DFT results

Sb4Se4Br3Cl [P3m1] by rVV10 => CBM effective mass 0.35 m_0
TiAl2Si [I-4m2] by r2SCAN (remark: doubtful) => phonon-limited basal-plane resistivity at 300 K 27.78 μΩ·cm, phonon-induced electrical resistivity in the c direction at 300 K 65.11 μΩ·cm, EPC constant λ 0.123, conduction-electron mean free path at 300 K 18.31 nm
KGdTe2 (potassium gadolinium telluride) [R-3m], +0.8% uniaxial deformation along [0001] by r2SCAN0 => magnetic moment per atom 1.75 μB/atom
Nb-V-Au compound NbV2Au3 [P4/mmm], keeping the NbV2Rh3 lattice by PBEsol => room-temperature resistivity 16.7 μΩ·cm
W3MoS3Se5 [P3m1] by PET-OMAD-S+D3(BJ) (machine-learned potential) (remark: without LO-TO splitting) => highest Γ-point phonon frequency 421 cm^-1
copper(I) hexafluoroantimonate [R-3] by PBEsol => formation energy from the elements -1.98 eV/atom
Hf-Rh-Cu compound HfRh2Cu [P4/mmm] by PBEsol => electronic DOS in a window of about ±0.2 eV centered on the Fermi energy 0.874 states/eV per atom, Fermi velocity averaged over the Fermi surface 2.879 10⁵ m/s
BaIrSnO6 (barium iridium tin oxide) [P312] by HSE06 (remark: not the ground state; without LO-TO splitting) => highest Γ-point phonon frequency 731 cm^-1